First-principles data

Au2Pd3Sn2 in C2/m, Ga replacing Au, 1/8 substitution by GGA-PBEsol → density of electronic states g(E) within roughly 0.4 eV on either side of the Fermi level 0.347 states/eV per atom
TlSe-type In0.5Ga0.5Te, Zn replacing In, Zn doping level: 12.5% by HSE06 hybrid DFT → calculated E_gap (HOMO-LUMO) 0.000 eV
Mg2In4Ga in P1, Si replacing In (site 8 of 8), 1/16 substitution by DFT-LDA (remark: doubtful: it includes the strain energy of another functional's geometry) → ΔE_sub 0.7 eV
TiBi2 in I4/mcm, (101) surface, 11.2 Å film by HSE06 hybrid DFT (remark: doubtful: it includes the strain energy of another functional's geometry) → specific surface energy 0.7 J m⁻²
CaFeSn3 in I4mm, neutral Sn vacancy (2-fold site), 25-atom host supercell, chemical potentials taken from the elemental phases by r2SCAN meta-GGA → E_f 0.4 eV
FeRh2Sn in I4/mmm by GGA-PBEsol → average volume per atom 15 Å³/atom
LaCrS3(010) surface in Pnma, film 3.8 angstroms in thickness by r2SCAN+rVV10 → magnetic moment 0.6 μB per atom
CdZnSeTe in I212121, neutral Te vacancy (site 1 of 2), 32-atom host supercell, chemical potentials taken from the elemental phases by r2SCAN meta-GGA → E_f 3.0 eV
AlB2-type TiB2 in P6/mmm, Cd substituting for Ti, 1 in 8 by vdW-DF-cx → density of electronic states g(E) within roughly 0.4 eV on either side of the Fermi level 0.186 states/eV per atom
Ba2N2At in C2/c, (010) surface, 8.8 Å film by r2SCAN meta-GGA → mean nearest-neighbor separation 2.285 Å, geometric slab thickness excluding atomic radii 7.594 Å, minimum distance between any two atoms 1.234 Å
MoPt5 in Cmmm by r2SCAN meta-GGA → unit-cell parameter a 3.907 Å, unit cell dimension b 11.88 Å, lattice parameter c 3.955 Å, calculated density 19.38 g/cm^3, mean nearest-neighbor separation 2.734 Å, minimum distance between any two atoms 2.718 Å
BeZnS2(010) surface in Cm, film 5.4 angstroms in thickness by r2SCAN meta-GGA → specific surface energy 0.6 J m⁻²
Hf2TaNbGe2(100) surface in Immm, film 3.8 angstroms in thickness by HSE06 hybrid DFT → calculated E_gap 0.0 eV
Rb2CoSe2 in Ibam, neutral Se vacancy, 30-atom cell, from the pure elements by r2SCAN+rVV10 (remark: not the ground state; doubtful: it includes the strain energy of another functional's geometry) → E_f 3.2 eV
Cd3ZnS3Se(010) surface in Cm, film 6.1 angstroms in thickness by r2SCAN meta-GGA → E_vac − E_CBM 3.8 eV
LaNi2In in R-3m by BLYP → density of electronic states g(E) within roughly 0.2 eV on either side of the Fermi level 0.785 states/eV per atom, average vF 3.788 10⁵ m/s
Nb3W2Mo(110) surface in P4mm, film 4.5 angstroms in thickness by HSE06 hybrid DFT (remark: doubtful: it includes the strain energy of another functional's geometry) → specific surface energy 3.0 J m⁻²
NaYSSe in R3m by HSE06 hybrid DFT → calculated minimum direct band gap 3.802 eV
MgCd5STe5 in P3m1, Bi substituting for S, 1 in 4 by r2SCAN meta-GGA → net magnetic moment of the simulation cell (spin only) 1 Bohr magnetons, maximum local spin moment 0.305 Bohr magnetons
Y2Ni2Ga in Immm, (010) surface, 13.2 Å film by HSE06 hybrid DFT (remark: doubtful: it includes the strain energy of another functional's geometry) → specific surface energy 1.4 J m⁻²
Sc3NiGa3Ge2 in P31m by r2SCAN-L → density of electronic states g(E) within roughly 0.4 eV on either side of the Fermi level 0.488 states/eV per atom
Ti4Sb4TeSe3 in C2 by GGA-PBEsol → formation energy -0.7 eV per atom
Be2Hg5Te7 in Cm, neutral Te vacancy (site 1 of 7), calculated in a cell of 42 atoms by r2SCAN meta-GGA → calculated E_gap (HOMO-LUMO) 0.192 eV
MnGaIn in Amm2 by r2SCAN meta-GGA → magnetic moment 1.1 μB per atom